Simulation summary

compound & space group & method & result \\
\hline
orthorhombic O₇SnTiY₂ & Imma & r²SCAN & electron mass (along b) 1.8 m_e; electron mass (along a) 2.2 m_e; electron mass (along c) 3.2 m_e \\
tetragonal As₂Zn₃ & P4₂/nmc & r²SCAN & electron mass (in the ab plane) 0.13 m_e; electron mass (along c) 0.18 m_e \\
C10H14NO5P & P21 & r2SCAN+rVV10 & electron mass (along a) 1.1 m_e; electron mass (along b) 1.2 m_e \\
orthorhombic LiO₄ScTi & Imma & r²SCAN & electron mass (along a) 0.78 m_e; electron mass (along b) 1.4 m_e; electron mass (along c) 1.8 m_e \\